Computed values

Formula; Symmetry; System; Method; Remark; Distance between the Ti-N neighbours that the load stretches most (at 30% tensile strain) [Å]; Distance between the Ti-N neighbours that the load stretches most (at 32.5% tensile strain) [Å]; Distance between the Ti-N neighbours that the load stretches most (at 35% tensile strain) [Å]; Distance between the Ti-N neighbours that the load stretches most (at 37.5% tensile strain) [Å]; Distance between the Ti-N neighbours that the load stretches most (at 40% tensile strain) [Å]; Distance between the Ti-N neighbours that the load stretches most (at 42.5% tensile strain) [Å]
titanium nitride; Fm-3m; under a constant hydrostatic tension of 2 GPa, in tension along [111], other stresses relaxed, stress and strain counted from the hydrostatic state; r²SCAN; past the first instability in r2SCAN; 2.308; 2.328; 2.350; 2.371; 2.393; 2.414